First-principles data

4H-SiC (space group P63mc), Mg on Si's site next to interstitial O, 4H polytype, charge +1, spin 1/2, on the quasi-cubic site of Si, about C1 symmetry, nucleus: Si with 4 C at 1.86 to 1.90 Å, 1.87 Å from the atom with the most spin / r²SCAN on HSE06 geometries / local spin population from Voronoi analysis: 0.002 electrons
monoclinic O₂Zr, Ga_Zr-Hf_Zr, charge 0, spin 1/2, about C1 symmetry, nucleus: Zr with 7 O at 2.03 to 2.28 Å, 2.28 Å from the atom with the most spin / r²SCAN on HSE06 geometries (remark: a lower, rearranged state exists) / local spin population from Voronoi analysis: -0.012 electrons
diamond-cubic Ge (space group Fd-3m), vacancy of Ge next to interstitial F, at the measured lattice, charge -1, spin 1, about Cs symmetry, nucleus: Ge with 4 Ge at 2.45 to 2.53 Å, 4.39 Å from the atom with the most spin, mean of 2 alike / DD-PBE0 on HSE06 geometries (remark: the ground state is unsure; probably depends on the cell's size) / local spin population from Voronoi analysis: 0.055 electrons
diamond cubic Si (space group Fd-3m), Au_Si-Naᵢ, charge +1, spin 1/2, about Cs symmetry, nucleus: Si with 4 Si at 2.35 to 2.44 Å and 1 Na at 2.79 Å, 4.55 Å from the atom with the most spin, mean of 2 alike / PBEsol on HSE06 geometries (remark: the ground state is unsure) / local spin population from Voronoi analysis: 0.018 electrons